Calculated properties

With DD-PBE0 on HSE06 geometries, we obtain for Ag on Si's site in 3C-SiC in F-43m (3C polytype, charge 0, spin 3/2, about Td symmetry, nucleus: Si with 4 C at 1.88 to 1.89 Å, 6.18 Å from the atom with the most spin, mean of 12 alike) (remark: the isotropic part lacks core polarization) an isotropic ²⁹Si hyperfine coupling a of -0.66 MHz and an axial ²⁹Si hyperfine coupling b (A∥ = a + 2b) of -0.35 MHz.
With PBEsol on HSE06 geometries, we obtain for a Pt–Li defect pair (Pt_Si–Li_i) in diamond cubic silicon in Fd-3m (charge -1, spin 1, about Cs symmetry, nucleus: Si with 4 Si at 2.35 to 2.37 Å, 3.72 Å from the atom with the most spin, mean of 2 alike) (remark: the ground state is unsure; sensitive to the k-mesh; rough, as it's sensitive to the k-mesh; the isotropic part lacks core polarization) an isotropic ²⁹Si hyperfine coupling a of -10.1 MHz and an axial ²⁹Si hyperfine coupling b (A∥ = a + 2b) of -1.01 MHz.